A (11-20)-oriented surface of layered hexagonal aluminium nitride [P63/mmc] (6.6 Å film) was studied in DFT (PBE) (remark: doubtful: it includes the strain energy of another functional's geometry), where its surface energy per unit area equals 2.00 J m-2.